Computed values

With r²SCAN+rVV10, we obtain for the reaction O-SiMe3* + H2O2 → O-SiMe2(OMe)* + H2O (oxidant's insertion; following O-H* + SiMe3(NMe2) → O-SiMe3* + HNMe2; the grafted Si is bonded to one O of the surface) on α-cristobalite SiO2(101) surface with a single-silanol density of 4.9 nm⁻² (A = 1.63 nm² per surface cell) a Si-O distance at the transition state (a bond that the reaction forms) of 1.85 Å, a C-O distance at the transition state (a bond that the reaction forms) of 2.16 Å, a H-O distance at the transition state (a bond that the reaction forms) of 2.02 Å, a Si-C distance at the transition state (a bond that the reaction breaks) of 2.13 Å, a O-O distance at the transition state (a bond that the reaction breaks) of 1.81 Å and a O-H distance at the transition state (a bond that the reaction breaks) of 1.00 Å.

Calculations on the etch step (*Si)3Si(CH3) + H2O(g) + H2O(g) → (*Si)3Si(OH) + CH4(g) + H2O(g) (H2O replacing CH3, with a second H2O as the proton's relay) on Si(111), with one CH3 on each top Si atom (1.15 nm² cell) with r²SCAN+rVV10 yield a Si-O distance at the transition state (a bond that the reaction forms) of 1.85 Å, a O-H distance at the transition state (a bond that the reaction forms) of 1.25 Å, a C-H distance at the transition state (a bond that the reaction forms) of 1.48 Å, a O-H distance at the transition state (a bond that the reaction breaks, shorter of two) of 1.15 Å, a O-H distance at the transition state (a bond that the reaction breaks, longer of two) of 1.15 Å and a Si-C distance at the transition state (a bond that the reaction breaks) of 2.33 Å.